DFT results

Formula	Space group	Case	Method	Remark	Result
zinc-blende GaP	F-43m	F on P's site, neutral, F relaxed off the site, like an interstitial beside a vacancy, 1e20 defects/cm³	PBEsol (partly with r2SCAN force constants) + T-matrix and Boltzmann transport	the same calculation in r2SCAN missed its lab check; rough, as an atom is too loosely held to be harmonic	κph at 300 K for a 20 nm phonon-boundary scattering length 5.44 W/mK; κph at 300 K for a 100 nm phonon-boundary scattering length 9.79 W/mK; κph at 300 K for a 1000 nm phonon-boundary scattering length 16.5 W/mK
amorphous In-Ga-Zn oxide (In:Ga:Zn = 10:1:1)	-	In atom (bonded to 6 O at 2.12 to 2.36 Å), defect-free, quenched sample 4	LAK on r2SCAN geometries	such values missed their lab check, which had only other elements; a learned potential made the glass; the sign means little, as η is near 1	¹¹⁵In quadrupolar coupling constant C_Q -159 MHz
the gas-phase oxidative addition CuI + H2 → CuH2I	-	-	ωB97X-D3(BJ)	-	ΔS‡(298 K, 1 bar) from separated reactants on the triplet surface -81.1 J/(mol K); ZPE correction to ΔH‡ (triplet surface, relative to separated reactants) -7.2 kJ/mol
gas-phase reaction CH3CH(CH3)CH3 → CH3CHCH3 + CH3	-	-	a collision-limit estimate on PBE0-D3(BJ) with Lindemann falloff	not checked against measurements	log k upper limit (base 10, k in s⁻¹) at 300 °C and 100 Pa N₂ -12.3
[Ti(OH)₄(H₂O)₂](aq) + NH₃ ⇌ [Ti(NH₃)(OH)₄](aq) + 2 H₂O	-	-	PBE0-D3(BJ)/SMD//B3LYP-D4 with no outer waters	not checked against measurements, and ωB97M-V/SMD's mean absolute error on binding constants is 8.1 log units	logarithm of the equilibrium constant (log_10 K) at 25 °C 6.4
acid hydrolysis of the In–As bond in the InAs cluster model InCl₂(H₂O)-AsH₂ by aqueous H₃O⁺	-	3 further explicit waters, etchant at 1 mol/L, hydrolysis	PBE0-D3(BJ)/SMD//B3LYP-D4	this method missed its lab check; the metal has fewer neighbors than in many solids, so may react far more easily than its film; the metal may hold too few waters; ωB97M-V's barriers on metals are below measured ones	activation free energy at 25 °C (largest rise from the reactants or any earlier minimum) 64.3 kJ/mol; log10(k_Eyring/s⁻¹) per bond at 25 °C with 1 mol/L etchant 1.5
gas-phase dissociative electron attachment e⁻ + AlH3(NEtMe2) → AlH2(NEtMe2) + H⁻	-	-	PBE0-D3(BJ)//ωB97X-D3(BJ)	not checked against measurements	minimum energy thermochemically required for the reaction at 0 K 2.95 eV
a-InGaZnO₄ obtained at a quenching rate of 270 K ps⁻¹	-	In atom (neighbours O at 2.11, 2.20, 2.22 and 2.49 Å; nearest metal Zn at 2.80 Å; 3.05 Å from the defect) with the most spin in its sphere at an O vacancy holding one H (charge 0; as H on metal; the missing O was bonded to 2 In and 2 Zn; nearest metals Zn at 1.7 Å, Zn at 1.7 Å, In at 2.7 Å, Ga at 3.0 Å and In at 3.2 Å)	HSE06 on r2SCAN geometries	not checked against measurements; a learned potential made the glass; the structure isn't a minimum in HSE06; it may ionize in a larger cell; this method's Ga and In couplings were 30 to 70% too small in two measured radicals; the isotropic part lacks core polarization; this form is never the stable one in HSE06	isotropic part of the ¹¹⁵In hyperfine tensor 6205 MHz; principal ¹¹⁵In hyperfine coupling constant of least magnitude 6114 MHz; ¹¹⁵In hyperfine interaction along the principal axis of second-strongest coupling 6121 MHz; ¹¹⁵In HFCC (largest-magnitude principal component) 6378 MHz
one-electron reduction of [Mn(HO₂)₂(H₂O)₄]⁺ to [Mn(HO₂)₂(H₂O)₄] in aqueous solution	-	ligand, in any protonation state: peroxide	ωB97M-V/SMD//B3LYP-D4 with 12 explicit outer waters	the method's mean absolute error on like measurements is 0.19 V	standard reduction potential vs. SHE 0.52 V
initially bare Pt(110), after adsorbing 6.9 Cl per nm²	-	removal of one surface atom as PtCl2(g), 0.87 nm² cell	RPBE//r2SCAN+rVV10	not checked against measurements; an upper bound	energy required for removal at the least strongly held site found, any ligands being taken from the surface 1.90 eV
2H-WS2	P63/mmc	Ta on W's site	HSE06	this method missed its lab check	maximum stable charge state, q_max 0.00 e; lowest stable charge state -1 e
C16 Al₂Cu	-	Hf_Cu center	PBEsol	not checked against measurements	lowest principal elastic dipole moment (positive sign: defect expands the lattice) 11.9 eV; P2, elastic dipole tensor eigenvalue with P1 ≤ P2 ≤ P3 (positive for expansion) 11.9 eV; largest principal value of the elastic dipole tensor (positive for lattice expansion) 15.4 eV
the gas-phase reaction [GaCl]2 → 2 GaCl	-	-	ωB97M-V//PBE0-D3(BJ)	-	Δ_dissH(298 K) 59.3 kJ/mol; Gibbs free energy of reaction at 298 K and 1 bar 21 kJ/mol; Gibbs free energy of reaction at 500 K and 1 bar -6 kJ/mol; Gibbs free energy of reaction at 700 K and 1 bar -32 kJ/mol
gas-phase ion-pair dissociation e⁻ + FeI₂(CO)₃ → FeI(CO)₃⁺ + I⁻ + e⁻	-	-	PBE0-D3(BJ)//ωB97X-D3(BJ)	not checked against measurements; a ground state's spin is unsure	minimum energy thermochemically required for the reaction at 0 K 6.46 eV
Si₂W	I4/mmm, No. 139	C11b structure, in tension along [001], other stresses relaxed	PBEsol	past the first instability in r2SCAN	true tensile stress σ at ε = 10% 32.2 GPa; true tensile stress σ at ε = 12.5% 34.9 GPa; true tensile stress σ at ε = 15% 36.3 GPa; true tensile stress σ at ε = 17.5% 37.0 GPa; true tensile stress σ at ε = 20% 36.4 GPa; true tensile stress σ at ε = 22.5% 35.4 GPa
a vacancy of O at the 180° domain wall on (10-10) in wurtzite ZnO	-	the zigzag inversion boundary IDB*, charge +2, one defect per 201 Å² of wall, wall moving held flat	HSE06 on r2SCAN+rVV10 geometries	not checked against measurements; uncorrected for its images' field, which can attract the wall	barrier to the wall stepping through the defect in the more favorable direction 2.058 eV; Ea for the wall step through the defect, harder direction 2.553 eV; overall energy barrier for the domain wall to pass the defect, easier direction 3.126 eV; overall migration barrier of the domain wall past the defect in the harder direction 3.150 eV